Calculated properties

amorphous multicomponent oxide with In, Ga and Zn cations in a mole ratio of 5:1:6, O atom (bonded to 1 In, 1 Ga and 2 Zn; 2.51 Å from the defect) at an O vacancy holding one H (charge -1; as H on metal; the missing O was bonded to 2 In and 2 Zn; nearest metals Zn at 1.8 Å, In at 1.9 Å, In at 1.9 Å, Zn at 2.5 Å and Zn at 3.1 Å)
functional: LAK on r²SCAN geometries
remark: such values missed their lab check; a learned potential made the glass; the structure isn't a minimum in HSE06; metals trap two of the electrons, and in HSE06 such forms are almost never as stable as charge +1
¹⁷O NMR quadrupolar coupling parameter C_Q: -2.38 MHz

Ga-Zn-O in the amorphous phase (Ga:Zn at. ratio 5:1), O atom (bonded to 2 Ga and 1 Zn; 3.86 Å from the defect) at an O vacancy with one H 3.9 Å away (charge +1; as H on metal; the missing O was bonded to 3 Ga; the metals nearest to the vacant site are Ga at 1.8 Å, Ga at 2.1 Å, Ga at 2.4 Å, Ga at 2.9 Å and Ga at 3.2 Å)
functional: HSE06 on r²SCAN geometries
remark: such values missed their lab check; a learned potential made the glass; the sign means little, as η is near 1
¹⁷O NMR quadrupolar coupling parameter C_Q: -5.31 MHz